With DFT-PBEsol, we obtain for Be₂LaScO₅ (Cc) a hole mass (harmonic mean over directions) of 1.233 m_e.
With DFT-PBE, we obtain for Y₂CoAgBi₂ (R3m) (remark: doubtful: the gap is so narrow that the bands may be inverted) a hole mass (harmonic mean over directions) of 0.125 m_e.
With DFT-r2SCAN, we obtain for Ga₂ScInO₆ (R3) (remark: doubtful) a hole mass (harmonic mean over directions) of 1.923 m_e.
Calculations on B₆P₄SbAs (C222) with GLLB-SC yield a hole mass (harmonic mean over directions) of 0.273 m_e.